First-principles data

* Au3AgLa2Si4 (P-4m2): DFT-r2SCAN reflectance trough wavelength 690 nm, R at the reflectance dip 48 %
* Ga2Cu2Sc (Immm): DFT-r2SCAN reflectance trough wavelength 420 nm, R at the reflectance dip 43 %
* PdCr2C (R3m): DFT-r2SCAN reflectance trough wavelength 530 nm, R at the reflectance dip 49 %
* Zn2PdMg3Y3 (P-62m): DFT-r2SCAN reflectance trough wavelength 460 nm, R at the reflectance dip 46 %
* ZnAuYLa (F-43m): DFT-r2SCAN reflectance trough wavelength 540 nm, R at the reflectance dip 46 %
* SnMnTi (P63/mmc): DFT-r2SCAN reflectance trough wavelength 410 nm, R at the reflectance dip 42 %
* ZnRhCa2 (Amm2): DFT-r2SCAN reflectance trough wavelength 400 nm, R at the reflectance dip 48 %
* Pt5ZrSc4 (P4/mmm): DFT-r2SCAN reflectance trough wavelength 430 nm, R at the reflectance dip 14 %